{"formula": "CH3CH2CH2(a) → CH3CH2CH(a) + H(a) on the Ni(111) facet", "xc": "r²SCAN+rVV10//rev-vdW-DF2", "remark": "the same calculation in rev-vdW-DF2 missed its lab check", "ETS − EIS, with the adsorbed reactant as initial state [eV]": 0.48}
{"formula": "one oxygen atom introduced into the amorphous TiSi structure", "case": "mean over cells, most stable site half filled in equilibrium with ideal triplet O2 gas", "xc": "r2SCAN", "remark": "not checked against measurements; a site's energy may be too low, if the glass itself settled; a most stable site has a host atom moved to another place, and a lower one may have been missed; a learned potential made the glass", "log₁₀ P (gas pressure P in bar) at 25 °C": -126.9, "log₁₀ P (gas pressure P in bar) at 100 °C": -99.4, "log₁₀ P (gas pressure P in bar) at 400 °C": -51.0}
{"formula": "InGaZnO4 in a low-density amorphous state at 5.24 g/cm³", "case": "Ga atom (bonded to 4 O; 2.76 Å from the defect) at an O vacancy (charge +2; the missing O was bonded to 2 Ga and 1 Zn; nearest metals Zn at 1.7 Å, Ga at 2.6 Å, Ga at 2.8 Å, Ga at 3.6 Å and Ga at 3.7 Å)", "xc": "r2SCAN", "remark": "such values missed their lab check; a learned potential made the glass; includes a lasting rearrangement of the glass", "⁷¹Ga quadrupolar coupling constant C_Q [MHz]": 16.4, "η (EFG)": 0.42}
{"formula": "bare Ru(0001)", "case": "reaction HfCp(NMe2)3 → Hf(C5H5)(NMe2)2* + NMe2* (HfCp(NMe2)3 = (cyclopentadienyl)tris(dimethylamido)hafnium) at a full inhibitor layer of 1,3-dimethylimidazol-2-ylidene (bound by IMe → C5H7N2* + ½ H2; 3.8 per nm²), less one molecule per cell,, 1.57 nm² cell", "xc": "r²SCAN+rVV10", "remark": "not checked against measurements; a product has no bond to the surface, and might desorb", "reaction energy with the products still adsorbed, referenced to the separated reactants [eV]": 0.69}
{"formula": "aqueous-phase [Pd(C2H3N3)(H2O)3]2+", "case": "square planar, singlet, ligand bound by 1 ring N, protonated at ring N; ligand, in any protonation state: 1,2,4-triazole", "xc": "B3LYP-D4/C-PCM with no outer waters", "harmonic frequency of the highest-energy normal mode [1/cm]": 3774}
{"formula": "an isolated pair of neutral H and Y atoms", "case": "lowest electronic state found, relative to the separate atoms", "xc": "scalar-relativistic ωB97M-V", "remark": "not checked against measurements", "interaction energy ΔE_int at 0.25 Å [eV]": 516.3, "interaction energy ΔE_int at 0.3 Å [eV]": 355.8, "interaction energy ΔE_int at 0.35 Å [eV]": 257.9, "interaction energy ΔE_int at 0.4 Å [eV]": 192.3, "interaction energy ΔE_int at 0.45 Å [eV]": 145.2, "interaction energy ΔE_int at 0.5 Å [eV]": 110.4}
{"formula": "gas-phase protolysis Al(CH3CH(CH3)O)(CH3)2 + HCOOH → Al(CH3CH(CH3)O)(HCOO)(CH3) + CH4", "xc": "PW6B95-D3(BJ)//ωB97X-D3(BJ)", "298 K reaction enthalpy [kJ/mol]": -206.9}
{"formula": "monoclinic hafnium oxide", "sg": "P21/c", "case": "point defect C_i, charge -1, spin 1/2, about C1 symmetry, nucleus: Hf with 7 O at 2.05 to 2.24 Å, 4.79 Å from the atom with the most spin", "xc": "DD-PBE0 on HSE06 geometries", "remark": "this charge is never the stable one", "net spin within the atom's Voronoi cell [electrons]": 0.004}
{"formula": "V_O defect in amorphous In-Ga oxide, In/Ga = 3/1", "case": "180-atom sample no. 3", "xc": "DD-PBE0 + transition-state theory with r²SCAN prefactors", "remark": "a learned potential made the glass; not checked against measurements", "log10 D (cm²/s) at 200 °C, EF at the CBM, with trapping in charge state 0": -14.9, "log10 D (cm²/s) at 300 °C, EF at the CBM, with trapping in charge state 0": -12.5}
{"formula": "beta-silicon nitride", "case": "H_i-Ti_Si associate, charge 0, spin 1/2, about Cs symmetry, nucleus: Si with 4 N at 1.73 to 1.74 Å, 4.64 Å from the atom with the most spin", "xc": "HSE06", "net spin within the atom's Voronoi cell [electrons]": 0.001, "p-projected spin magnetization within the atom's PAW sphere [electrons]": 0.001}
{"formula": "gas-phase reaction Al(CH3CH(CH2)CH3)3 → AlH(CH3CH(CH2)CH3)2 + CH3C(CH2)CH3", "xc": "r²SCAN+rVV10//PBE0-D3(BJ)", "remark": "the same calculation in ωB97M-V missed its lab check on main-group barriers; the saddle lies below the separated products", "ΔH‡(298 K), single step [kJ/mol]": 85.9}
{"formula": "an antiparallel bilayer of InSe in AbbA BaaB stacking", "case": "sites lettered from the bottom, anions in capitals", "xc": "optB86b-vdW", "remark": "not checked against measurements; sensitive to the choice of valence shells", "interlayer spacing d (between the facing atomic planes) [Å]": 3.070}
{"formula": "Zn-Si co-doped wurtzite AlN with 8.33% Zn and 8.33% Si on the cation sites", "case": "(0001) film at +2% biaxial strain, one quasi-random Al40Zn4Si4N48 cell, lowest unconstrained path found for polarization reversal in 48 formula units", "xc": "r2SCAN", "remark": "not checked against measurements", "ferroelectric switching barrier [meV per formula unit]": 78.8}
{"formula": "O vacancy near the amorphous Al2O3/amorphous SiO2 interface", "case": "5.2 Å into the amorphous Al2O3 from interface 1, at a site bonded to 4 Al, Fermi level at the VBM of amorphous Al2O3, against O2 molecules", "xc": "HISS", "remark": "one site in one model; a nearby site is lower; a lower state of another sort isn't counted; includes a wider rearrangement of the stack; a lower structure may be missing; not checked against measurements", "formation energy for a defect charge of +2 [eV]": -2.65}
{"formula": "CH2CH + O → CH2C + OH reaction with all species adsorbed on Ir(211)", "xc": "harmonic transition-state theory on rev-vdW-DF2", "remark": "this method missed its lab check on barriers", "common logarithm of the rate constant of the forward reaction in s⁻¹ per site, at 200 °C and unit coverages": -3.2, "common logarithm of the rate constant of the forward reaction in s⁻¹ per site, at 300 °C and unit coverages": -0.4, "common logarithm of the rate constant of the forward reaction in s⁻¹ per site, at 400 °C and unit coverages": 1.5, "log10 of the site-normalized backward rate constant in s⁻¹ at unit coverages, 300 °C": 0.6}
{"formula": "formation of SiClI* and an adsorbed chlorine atom from SiCl2I* on silicon-terminated C49-type TiSi2(021) (Miller indices for a < c < b)", "xc": "rev-vdW-DF2", "remark": "not checked against measurements; the surface itself rearranges; a bond is so stretched that an adsorbate may be little more than its pieces", "ΔE_rxn (species adsorbed separately) [eV]": -0.59}
{"formula": "perovskite CaTiO3 with 6 La for Ca and 6 Al for Ti in 8 formula units", "case": "one quasi-random cell, stress-free, space group Amm2, pseudocubic axes a ≤ b ≤ c, single domain at 0 K and fixed strain", "xc": "LDA", "remark": "the same calculation in r2SCAN+rVV10 missed its lab check; r2SCAN+rVV10 overestimates undoped CaTiO3's permittivity", "average total (electronic + ionic) dielectric constant": 32.5, "static dielectric constant ε0 in the a direction": 37.1, "static dielectric constant along b": 30.1, "static dielectric tensor component εcc": 30.1}
{"formula": "reaction NiCp(NO)* + H* → Ni(NO)* + CpH* on Si-terminated NiSi2(111)", "xc": "harmonic transition-state theory on rev-vdW-DF2", "remark": "this method missed its lab check on barriers; a much lower path may exist", "common logarithm of the rate constant of the forward reaction in s⁻¹ per site, at 200 °C and unit coverages": -1.9, "common logarithm of the rate constant of the forward reaction in s⁻¹ per site, at 300 °C and unit coverages": 1.0, "common logarithm of the rate constant of the forward reaction in s⁻¹ per site, at 400 °C and unit coverages": 3.0, "log10 of the site-normalized backward rate constant in s⁻¹ at unit coverages, 300 °C": -1.3}
{"formula": "Ta(NtBu)(NEt2)3 adsorbed on bare InP(110)", "case": "coverage 0.51 per nm², intact", "xc": "RPBE-D3//r²SCAN+rVV10", "remark": "the same calculation in r2SCAN+rVV10 missed its lab check", "adsorbate binding energy Eb (more negative = stronger binding) [eV]": -1.17}
{"formula": "diamond cubic Si", "sg": "Fd-3m", "case": "interstitial Mn, charge +2, spin 5/2, about Td symmetry, nucleus: Mn with 10 Si at 2.48 to 2.77 Å, part of the defect and with the most spin", "xc": "DD-PBE0 on HSE06 geometries", "net spin within the atom's Voronoi cell [electrons]": 3.812}
{"formula": "magnesium oxide (MgO)", "case": "point defect P_O, neutral, 1 unpaired electron, 1e20 defects/cm³", "xc": "PBEsol (partly with r²SCAN force constants) + T-matrix and Boltzmann transport", "remark": "the same calculation in r2SCAN missed its lab check; leaves out scattering by the defect's spin or reorientation; the change in the bonds probably reaches beyond the atoms calculated; sensitive to a small gap between the defect's levels", "lattice contribution to the thermal conductivity at 200 K [W m⁻¹ K⁻¹]": 42.6, "lattice contribution to the thermal conductivity at 400 K [W m⁻¹ K⁻¹]": 25.9, "lattice contribution to the thermal conductivity at 600 K [W m⁻¹ K⁻¹]": 18.1}
{"formula": "pristine W(110)", "case": "reaction Ti(NMe2)4 → Ti(NMe2)3* + NMe2* (Ti(NMe2)4 = tetrakis(dimethylamido)titanium), 1.13 nm² cell", "xc": "RPBE//r²SCAN+rVV10", "remark": "r2SCAN+rVV10 missed its lab check on barriers", "activation barrier from the adsorbed state [eV]": 0.52, "ETS − E(separated reactants) [eV]": 0.42}
{"formula": "interstitial hydrogen near the SiO2/Si(110) heterointerface", "case": "0.1 Å into the Si from interface 2, bonded to 2 Si at charge +1, bonded to 1 Si at charge -1", "xc": "r2SCAN", "remark": "one site in one model; shallow levels aren't counted; its depth differs with its charge", "stable charge state at the Si VBM [e]": 1, "stable charge state at the Si CBM [e]": -1}
{"formula": "free-standing (011) slab of polar orthorhombic (Pca21) ZrO2 with 8 cation layers", "case": "polar axis c, with 2 × (O replaced by 2 F) on each face per 38 Å² cell", "xc": "LDA on r²SCAN+rVV10 geometries", "remark": "not checked against measurements; it may have no barrier to the lower form; only metastable", "E_vac at the face with positive polarisation charge referenced to E_vac at the face with negative polarisation charge [eV]": -1.32}